Calculated properties

* ordered Sn0.25Si0.75O2 (space group C2/m, #12), +2% uniaxial strain parallel to [010]: rigid-ion Morse (force field) cell volume per atom 9 A^3/atom
* PtNiGa2 (space group P4/mmm): DFT (PBEsol) cell volume per atom 13 A^3/atom